Formula	Space group	Case	Method	Remark	Result
the gas-phase insertion NiCl2 + SiCl2 → Ni(SiCl3)Cl	-	-	ωB97M-V//ωB97X-D3(BJ)	this method missed its lab check on activation energies; spin-contaminated	activation enthalpy at 298 K (from separated reactants, singlet path) -7.1 kJ/mol
InGaZnO4 (amorphous, low density, 4.75 g/cm³)	-	In atom (with a share of the trapped electrons; neighbours O at 2.11, 2.15, 2.15 and 2.17 Å; nearest metal Ga at 3.03 Å; 2.01 Å from the defect) at an O vacancy (charge 0; the missing O was bonded to 2 In and 1 Ga; nearest metals Ga at 1.4 Å, In at 2.0 Å, In at 2.0 Å, Ga at 3.1 Å and Zn at 3.1 Å)	r²SCAN	such values missed their lab check, which had only other elements; a learned potential made the glass	quadrupole coupling C_Q of ¹¹⁵In 258 MHz; field-gradient asymmetry η 0.32
atomic Si adsorbed on Ni-terminated δ-Ni2Si(100) (axes b < a < c) precovered with 15.3 Si per nm²	-	1.05 nm² cell	RPBE//rev-vdW-DF2	the same calculation in rev-vdW-DF2 missed its lab check on clean surfaces	formation energy (against SiH4(g) and H2(g)) 0.35 eV
Si-centred dangling bond with O₂Si back-bonds near the interface of SiO2 grown on Si(111)	-	1.4 Å into the amorphous SiO2 from interface 1, total charge 0, reaction: Si• + H2O → Si-OH + H	r²SCAN	one path at one site in one model; the bonds that change differ from those named; the released atom ends up bonded, not free; an end point may not be fully relaxed; only one step of a longer route, starting from an intermediate; not checked against measurements	reverse barrier 0.67 eV
NbSi2	P6222	freestanding (10-11) thin film (t = 0.78 nm), 20 atomic layers, both faces Si-terminated and cut 0.67 Å above the next Si layer	PBEsol on rescaled r2SCAN geometries	partly reconstructed from the ideal cut	density of states at the Fermi level 0.287 states/(eV atom)
m-HfO2	-	indium-zirconium pair (In_Hf–Zr_Hf), charge +1, spin 1, about C1 symmetry, nucleus: Zr with 7 O at 2.04 to 2.22 Å, part of the defect, 2.15 Å from the atom with the most spin	HSE06	the isotropic part is numerically unsure by about 3 MHz; the isotropic part lacks core polarization	principal ⁹¹Zr hyperfine value (smallest in size) 4.60 MHz; principal ⁹¹Zr hyperfine value (middle in size) 5.27 MHz; principal ⁹¹Zr hyperfine value (largest in size) 5.67 MHz
Mo	Im-3m	periodically ordered alloy containing 1 Mn_Mo per 16 Mo lattice sites, neutral Mo15Mn cell of symmetry Pm-3m, in tension along [100], other stresses relaxed	r²SCAN	-	transverse strain (along [010], at 1% tensile strain) -0.3 %; transverse strain (along [010], at 2.5% tensile strain) -0.6 %; transverse strain (along [010], at 5% tensile strain) -1.3 %; transverse strain (along [010], at 7.5% tensile strain) -1.9 %; transverse strain (along [010], at 10% tensile strain) -2.6 %; transverse strain (along [010], at 12.5% tensile strain) -3.4 %
aqueous cleavage of the Si-P bond of SiH2(OH)-PH2 (a cluster model of phosphorus-doped silicon) by acid hydrolysis with H3O⁺	-	3 further explicit waters, etchant at 1 mol/L, direct path with no adduct	DLPNO-CCSD(T)/CBS//B3LYP-D4 plus ωB97M-V/SMD solvation	this method missed its lab check; no saddle was found, so a constrained structure stands in for it; probably too high, as the hydronium must stay beside the bond	Gibbs energy of the second transition state relative to the separated reactants (Si-O forms, Si-P breaks and H transfer, 25 °C) 59.9 kJ/mol
amorphous indium-zinc oxide (1:5 In:Zn)	-	O atom (of a hydroxyl; neighbours Zn at 2.06 Å (which has 4 O), Zn at 2.07 Å (4 O), Zn at 2.09 Å (4 O); H at 0.970 Å; 0.97 Å from the defect) at interstitial H (charge +1; as a hydroxyl; nearest metals Zn at 2.4 Å, Zn at 2.5 Å, Zn at 2.5 Å, Zn at 2.6 Å and Zn at 2.7 Å)	r2SCAN with a full core hole	such values missed their lab check; a learned potential made the glass; includes a lasting rearrangement of the glass	shift of the onset of the O K-edge absorption (relative to the same atom without the defect) 1.10 eV; shift of the centroid of the O K-edge absorption (relative to the same atom without the defect) 0.77 eV
alpha-Al2O3	-	rhenium on the aluminum site (Re_Al), charge -2	r²SCAN	such values missed their lab check	initial-state O 1s binding-energy shift from the perfect crystal (mean over 3 atoms 2.2 Å from the defect's centre, the lower in value of 2 sorts there) -1.44 eV; initial-state O 1s binding-energy shift from the perfect crystal (mean over 3 atoms 2.2 Å from the defect's centre, the higher in value of 2 sorts there) -1.21 eV; initial-state O 1s binding-energy shift from the perfect crystal (mean over 3 atoms 3.3 Å from the defect's centre) -0.75 eV
thermal ALD of NiAl on Al/Ni-terminated NiAl(110) using Ni(CO)4 and then AlH(CH3)2	-	doses: 10 Pa for 2 s then 100 Pa for 10 s, with 5 s purges	a mean-field microkinetic model on RPBE//rev-vdW-DF2 (worse than guessing on published processes)	this model missed its lab check; growth from the precursor alone may be false; the model has no sink for the precursor's carbon, so any that stays limits growth; saturation is unsure, as dense layers rebuild the surface; unlimited, CVD-like growth from an endless supply of gas, off the film's composition, with solid C favoured	net Ni growth per cycle (100 °C) 52 atoms/nm²; net Ni growth per cycle (200 °C) 4600 atoms/nm²; net Al growth per cycle (300 °C) 0.034 atoms/nm²; net Ni growth per cycle (300 °C) 5600 atoms/nm²
MoSi2	I4/mmm	freestanding (101) thin film (t = 1.19 nm), 12 atomic layers, both faces Si-terminated and cut 0.99 Å above the next Mo layer, with 7.4 F atoms/nm² adsorbed in an ordered layer on the top face	r²SCAN	-	density of states at the Fermi level (per atom of the conductor) 0.246 states/(eV atom)
Q³ α-cristobalite SiO2(101) surface (4.9 SiOH nm⁻²)	-	band of the O-H stretch of weakly hydrogen-bonded OH bonded to Si (the higher in wavenumber of 2 such; one mode per cell) at the reacting site before the step O-SiMe3* + Sn(NMe2)4 → O-Sn(NMe2)3* + SiMe3(NMe2) (earlier: SiMe3(NMe2) binds at O-H and loses NMe2 as HNMe2), 1.6 nm² cell	rev-vdW-DF2	such values missed their lab check in r2SCAN+rVV10	harmonic wavenumber 3619 cm-1
Ir(EtCp)(cod) adsorbed on Ir(111) precovered with 3.7 CO per nm²	-	1.61 nm² cell, cod: 1,5-cyclooctadiene	optB88-vdW//rev-vdW-DF2	the same calculation in rev-vdW-DF2 missed its lab check on clean surfaces; it binds differently on the clean surface	change in adsorption energy from the clean surface (positive if weaker) -0.21 eV
bare hexagonal La2O3(0001)	-	S atom (in C2H5S; bonded to C, and to 3 La of the surface) of reacted EtSH (split into C2H5S (on La) and H (on O)), coverage 0.83 per nm²	r2SCAN ΔSCF on r2SCAN+rVV10 geometries	not checked against measurements; other products may be lower; a little less sure, as it converged slowly	core-level S 2p3/2 binding-energy shift (relative to S bonded to H and C in gaseous EtSH) -3.43 eV; final-state (screening) part of the S 2p3/2 shift (relative to S bonded to H and C in gaseous EtSH) -2.21 eV
gaseous Ni(CH2CHCH2)Br	-	-	ωB97M-V//ωB97X-D3(BJ)	-	ground-state spin multiplicity 1
Mg3CdTe4	P-43m	interstitial fluorine (F_i), an ordered alloy	HSE06	a lower state may be missing; spin-orbit coupling matters here, and is left out; the host's gap may be too narrow; this method missed its lab check	transition level above valence band (+1/-1) 0.53 eV; transition level below conduction band (+1/-1) 2.23 eV
bare β-Si3N4(0001)	-	Co atom (bonded to 7 C, and to Si of the surface) of intact adsorbed CoCp(CO)2, coverage 0.67 per nm²	r2SCAN ΔSCF on r2SCAN+rVV10 geometries	its lab check passed, but had no case like this; the surface is metastable, as it has a lower form; its calibration, in a metal, may not carry over; less sure for a transition metal in a compound	core-level Co 2p3/2 binding energy (from the vacuum level of the adsorbate-free surface, calibrated to one measured line) 785.96 eV
V_N + 2H defect close to the interface of SiO2 on the polar faces of Al0.25Ga0.75N	-	1.3 Å into the Al0.25Ga0.75N from interface 1, the metal face, (0001), of Al0.25Ga0.75N against SiO2	HSE06	one site in one model; the passivant doesn't stay bonded at the defect; the defect moves or rebonds away from this site	net spin moment (charge state 0) 1 μB; largest Hirshfeld spin of one atom, on Ga (charge state 0) 0.55 μB
CoSi2	Fm-3m	In solute, rich limits set by the pure elements or spontaneous vacancies, ignoring other compounds	r²SCAN	this method missed its lab check; may not be converged with the cell's size; this route is in doubt	equilibrium activation energy of diffusion by Si vacancies, from its most stable site (Co-rich) 2.83 eV; equilibrium activation energy of diffusion by Si vacancies, from its most stable site (Si-rich) 3.44 eV
HfZrO4	Pc	Ga on Hf's site next to Ta on Hf's site, polar orthorhombic phase, Hf and Zr in alternate (001) planes, charge -2	r²SCAN	-	Bader charge of O (one atom 1.3 Å from the defect's centre) -1.28 e; Bader charge of O (one atom 1.6 Å from the defect's centre) -1.26 e; Bader charge of O (one atom 2.3 Å from the defect's centre) -1.31 e; Bader charge of O (one atom 2.7 Å from the defect's centre) -1.32 e; Bader charge of Zr (one atom 2.8 Å from the defect's centre) 2.64 e; Bader charge of O (mean over 2 atoms 2.9 Å from the defect's centre) -1.32 e
isolated Sc atom on defective free-standing ML 1T-PtS2 (one V_S, upper S sublayer)	-	-	r2SCAN+rVV10	this method missed its lab check; at its deepest site the atom has taken the place of one Pt, which it pushed off; a lower state that displaces an atom of the sheet isn't counted	binding energy (at its deepest site, against the free atom, positive if bound) 6.27 eV; energy relative to bulk Sc (at its deepest site) -2.08 eV; energy relative to an adatom on the pristine sheet (at its deepest site) -1.68 eV
monoclinic ZrO2	P21/c	Sr on Zr's site, net spin 0 μB at charge 0 and 1 μB at charge -1, in a metastable form at charge -1	HISS	one charge is never the lowest (negative U); from an extrapolated curve; such values missed their lab check	relaxation energy (charge 0, from the geometry of charge -1) 3.72 eV
tetragonal SrTiO3	-	cobalt on the titanium site (Co_Ti), charge 0, spin 1/2, about C1 symmetry, nucleus: O with 1 Co at 1.82 Å, 1 Ti at 2.16 Å and 4 Sr at 2.67 to 2.74 Å, 1.82 Å from the atom with the most spin	r2SCAN on HSE06 geometries	some of the distortion may be the host's own	quadrupole coupling eQVzz/h of ¹⁷O -7.20 MHz; net spin on the atom (in its Voronoi cell) 0.096 electrons